Calculations on the reactant complex of the gas-phase ligand exchange MoH2Cp2 + Al(N(CH3)2)3 → MoH(N(CH3)2)Cp2 + AlH(N(CH3)2)2 (multiplicity: singlet) with ωB97X-D3(BJ) yield a r(Mo–H) of the scissile bond of 1.67 Å, a MBO of the Mo–H bond that breaks in the reaction of 0.67, a r(Al–N) of the scissile bond of 1.83 Å, a MBO of the Al–N bond that breaks in the reaction of 1.03, a r_Mo–N (bond formed during the reaction) of 3.82 Å and a Mayer bond order (MBO) of the Mo–N bond created during the reaction of 0.00.